DFT results

When monoclinic AuSiNS (space group P21) is calculated with r²SCAN+rVV10, the magnetic moment per atom is 0.0 μB/atom.
We ran r²SCAN on tetragonal Sc4MgSi2 (space group P4/mmm) and found that its magnetic moment per atom is 0.0 μB/atom.
When tetragonal Y2Ge3N4 (space group P-421m) is calculated with HSE06, the magnetic moment per atom is 0.0 μB/atom.
When orthorhombic Y4B (space group Cmcm) is calculated with r²SCAN (remark: the magnetic order is undecided), the magnetic moment per atom is 0.0 μB/atom.
We ran r²SCAN on monoclinic Cu2TaO3 (space group P2/c) and found that its magnetic moment per atom is 0.0 μB/atom.
When orthorhombic TiCrSi2 (space group Cmce) is calculated with r²SCAN, the magnetic moment per atom is 0.0 μB/atom.
When Ba2CuSe3 (space group P4/mmm) is calculated with r²SCAN, the magnetic moment per atom is 0.0 μB/atom.
We ran r²SCAN+rVV10 on rhombohedral NbAl2C3 (space group R3m) and found that its magnetic moment per atom is 0.0 μB/atom.
When monoclinic LiFeGe (space group P21/m) is calculated with r²SCAN, the magnetic moment per atom is 0.0 μB/atom.
When monoclinic Zn2Nb2Se5 (space group P21/c) is calculated with r²SCAN+rVV10, the magnetic moment per atom is 0.0 μB/atom.
When Th3IrH4O4 (space group P4/mmm) is calculated with r²SCAN+rVV10, the magnetic moment per atom is 0.0 μB/atom.
When tetragonal Ru2SiO6 (space group P42/mnm) is calculated with r²SCAN, the magnetic moment per atom is 0.0 μB/atom.
We ran r²SCAN on triclinic Zn6Fe10S21 (space group P1) and found that its magnetic moment per atom is 0.0 μB/atom.
We ran r²SCAN+rVV10 on orthorhombic Hf3MoAs6 (space group Pmc21) and found that its magnetic moment per atom is 0.0 μB/atom.
We ran r²SCAN on rhombohedral CoB (space group R-3m) and found that its magnetic moment per atom is 0.0 μB/atom.
When ZnSnO (space group I4/mmm) is calculated with r²SCAN+rVV10, the magnetic moment per atom is 0.0 μB/atom.
We ran vdW-DF-cx on cubic CoSe2 (space group Pa-3) (remark: the magnetic order is undecided) and found that its magnetic moment per atom is 0.1 μB/atom.
We ran r²SCAN on tetragonal Ca4MgPdSi2 (space group I4/mcm) and found that its magnetic moment per atom is 0.0 μB/atom.
We ran r²SCAN on orthorhombic HfWRu (space group Cmcm) and found that its magnetic moment per atom is 0.0 μB/atom.
We ran r²SCAN on Ti2Ta4Cr11Si (space group P-3m1) and found that its magnetic moment per atom is 0.0 μB/atom.
When tetragonal TiTa2AgZnSn2Ge (space group P4/m) is calculated with r²SCAN, the magnetic moment per atom is 0.0 μB/atom.
We ran r²SCAN+rVV10 on orthorhombic IrTeF7 (space group Cmmm) and found that its magnetic moment per atom is 0.0 μB/atom.
When monoclinic Nb5Si2 (space group C2/m) is calculated with r²SCAN, the magnetic moment per atom is 0.0 μB/atom.
When Na3Os2Sb5 (space group R-3m) is calculated with r²SCAN, the magnetic moment per atom is 0.0 μB/atom.